| crystal | system | theory | remark | result |
|---|---|---|---|---|
| HF2⁻ attack on a Si(OH)F2-OSi(OH)3 cluster representing SiO2 with Si–O bond rupture in aqueous medium | 3 extra explicit H2O, [etchant] = 1 M, associative pathway | ωB97M-V/C-PCM//B3LYP-D4 | this method missed its lab check; the change with temperature is unreliable | log10 k (Eyring, per bond, k in s⁻¹, 80 °C, 1 M etchant) 6.1 |
| the aqueous cleavage of the Si-C bond of Si(OH)3-CH2SiH3 (a cluster model of SiC or SiCO) by HF | 3 further explicit waters, etchant at 1 mol/L, dissociative path | DLPNO-CCSD(T)/CBS//B3LYP-D4 plus ωB97M-V/SMD solvation | this method missed its lab check; the change with temperature is unreliable | log10 k (Eyring, per bond, k in s⁻¹, 80 °C, 1 M etchant) -13.2 |
| Si–N bond-breaking reaction between H2F3⁻ and a cluster mimicking silicon nitride (Si(OH)3-N(SiH3)2) under aqueous conditions | 3 extra explicit H2O, [etchant] = 1 M, associative pathway | PBE0-D3(BJ)/SMD//B3LYP-D4 | this method missed its lab check; the change with temperature is unreliable; ωB97M-V's Si-N barriers are far below those from measured etch rates | log10 k (Eyring, per bond, k in s⁻¹, 80 °C, 1 M etchant) 2.3 |
| aqueous cleavage of the Sn-O bond of Sn(CH3)(OH)2-OSn(OH)2CH3 (a cluster model of a tin-oxo resist) by HF with H3O⁺ | 3 additional explicit water molecules, 1 M preassociated etchant, incoming ligand binds to the metal first | r2SCAN-D4/SMD//B3LYP-D4 | this method missed its lab check; the change with temperature is unreliable; the metal has fewer neighbors than in many solids, so may react far more easily than its film; the metal may hold too few waters; ωB97M-V's barriers on metals are below measured ones; forms with a further bridge, which can be much lower, were left out | common logarithm of the transition-state theory (TST) rate per bond per second with 1 molar pre-associated etchant at 80 °C 6.3 |
| aqueous cleavage of the Si-O bond of Si(OH)3-OCH3 (a cluster model of deposited SiO2) by HF2⁻ | 3 extra explicit H2O, [etchant] = 1 M, associative pathway | DLPNO-CCSD(T)/CBS//B3LYP-D4 plus ωB97M-V/SMD solvation | this method missed its lab check; the change with temperature is unreliable | log10 k (Eyring, per bond, k in s⁻¹, 80 °C, 1 M etchant) 2.0 |
| Si–O bond cleavage in SiF3-OSi(OSiH3)3 (a cluster model of SiO2) by HF together with H3O⁺ in aqueous solution | explicit solvation by 3 extra waters, 1 molar etchant in preassociated form, associative channel | r2SCAN-D4/SMD//B3LYP-D4 | this method missed its lab check; the change with temperature is unreliable | common logarithm of the transition-state theory (TST) rate per bond per second with 1 molar pre-associated etchant at 80 °C 3.7 |
| Si–N bond-breaking reaction between NH2O⁻ and a cluster mimicking silicon nitride (Si(OH)3-NH2) under aqueous conditions | 3 extra explicit H2O, [etchant] = 1 M, associative pathway | LC-ωPBE-D3(BJ)/SMD//B3LYP-D4 | this method missed its lab check; the change with temperature is unreliable; ωB97M-V's Si-N barriers are far below those from measured etch rates | log10 k (Eyring, per bond, k in s⁻¹, 80 °C, 1 M etchant) 6.2 |
| aqueous cleavage of the Si-Si bond of SiH2-SiH2 in the ring SiH2(SiH2)3 (a cluster model of amorphous silicon) by water | extra explicit H2O: 3, medium: pure water, mechanism: direct with no adduct | DLPNO-CCSD(T)/CBS//B3LYP-D4 plus ωB97M-V/SMD solvation | this method missed its lab check; the change with temperature is unreliable | base-10 logarithm of the per-bond Eyring rate (s⁻¹) in neat water at 80 °C -3.6; base-10 logarithm of the per-bond Eyring rate (s⁻¹) in neat water at 160 °C -1.9 |